| compound | space group | system | method | result |
|---|---|---|---|---|
| ZnHgSeTe | No. 156 | - | SevenNet-0 (machine-learned potential) | ΔE_f -0.36 eV/atom |
| NiVO4 | P2/c | at 6 GPa | PBEsol | calculated band gap 0.00 eV |
| AlGa6AsSb6 | No. 44 | - | PET-OMAD-S (machine-learned potential) | lowest zone-centre optic mode frequency (negative when imaginary) 36.45 1/cm |
| MgZnPb2P4O16 | C2/m | - | r²SCAN | volume per atom 11.9 Å^3/atom |